Computed values

compound  case  method  remark  log10 of the Eyring rate per bond in s⁻¹ (80 °C, 1 mol/L of etchant)
HF-mediated Sc–N bond scission in the ScN model cluster Sc(OH)₂(H₂O)-NHSc(OH)₂(H₂O) in water  3 additional explicit water molecules, 1 M etchant, pathway in which the metal first binds the incoming group  PBE0-D3(BJ)/SMD//B3LYP-D4  this method missed its lab check; the change with temperature is unreliable; the metal has fewer neighbors than in many solids, so may react far more easily than its film; the metal may hold too few waters; ωB97M-V's barriers on metals are below measured ones; forms with a further bridge, which can be much lower, were left out  5.0
HF-mediated Ge–Te bond scission in the GeTe model cluster GeH₂(OH)-TeGeH₃ in water  extra explicit waters: 3, etchant: 1 M, mechanism: associative  ωB97M-V/C-PCM//B3LYP-D4  this method missed its lab check; the change with temperature is unreliable  0.2
Al–O bond cleavage in the aluminum silicate cluster model Al(OH)₂(H₂O)–OSi(OH)₃ by aqueous H₂O₂ with the reagent's O–O bond left intact  3 additional explicit water molecules, 1 M etchant, pathway in which the metal first binds the incoming group  PBE0-D3(BJ)/SMD//B3LYP-D4  this method missed its lab check; the change with temperature is unreliable; the metal has fewer neighbors than in many solids, so may react far more easily than its film; the metal may hold too few waters; ωB97M-V's barriers on metals are below measured ones; forms with a further bridge, which can be much lower, were left out  3.0
aqueous oxidation of the Si-Si bond of SiH(OSiH3)2-SiH3 (a cluster model of silicon's native oxide) by HO2⁻  stepwise oxidative pathway, 1 M etchant, 3 added explicit waters  ωB97M-V/C-PCM//B3LYP-D4  this method missed its lab check; the change with temperature is unreliable  6.4